DFT results

When the gas-phase oxidative addition Rh(EtCp) + H2O → RhH(EtCp)(OH) is calculated with transition-state theory with Eckart tunneling on r²SCAN-D4//ωB97X-D3(BJ) (remark: the same calculation in ωB97M-V missed its lab check on rates; needs a change of spin, so may be far slower; another path, which needs no crossing of spins, may set the rate; may be far slower at low pressure), the log10 of the rate constant in cm³ molecule⁻¹ s⁻¹ (100 °C, singlet path, high-pressure limit) is -12.3, the log10 of the rate constant in cm³ molecule⁻¹ s⁻¹ (200 °C, singlet path, high-pressure limit) is -12.7, the log10 of the rate constant in cm³ molecule⁻¹ s⁻¹ (300 °C, singlet path, high-pressure limit) is -12.9 and the log10 of the rate constant in cm³ molecule⁻¹ s⁻¹ (400 °C, singlet path, high-pressure limit) is -13.0. We ran transition-state theory with Eckart tunneling on r²SCAN-D4//ωB97X-D3(BJ) on SiH(CH3)(NH2)2 + NH3 → SiH(NH2)3 + CH4 (gas-phase protonolysis) (remark: the same calculation in ωB97M-V missed its lab check on rates) and found that its log10 of the rate constant in cm³ molecule⁻¹ s⁻¹ (100 °C, high-pressure limit) is -35.7, its log10 of the rate constant in cm³ molecule⁻¹ s⁻¹ (200 °C, high-pressure limit) is -31.4, its log10 of the rate constant in cm³ molecule⁻¹ s⁻¹ (300 °C, high-pressure limit) is -28.4 and its log10 of the rate constant in cm³ molecule⁻¹ s⁻¹ (400 °C, high-pressure limit) is -26.3.